Computed values

Within PBEsol, K2PtCl4 (space group P4/mmm) is found to have a bulk modulus K of 14 GPa.

Within r2SCAN, Zr4CN3 (space group P-3m1, No. 164) is found to have a heat of formation of -1.64 eV per atom.

ZnPd3 (space group Pm-3m, No. 221) (+1.5% biaxial (001) strain at constant perpendicular cell length) was studied in LDA (VWN), where its N(E) within ~0.2 eV of EF equals 1.090 states/eV per atom and its ⟨vF⟩ equals 3.422 10⁵ m/s.

Within PET-OMAD-S (machine-learned potential), CaAg5Ga (space group I-4m2) is found to have a GH of 24.09 GPa, an E_VRH of 65.78 GPa, an elastic tensor component C11 of 107.0 GPa, an elastic tensor component C12 of 75.48 GPa, an elastic tensor component C13 of 54.04 GPa and an elastic tensor component C33 of 152.2 GPa.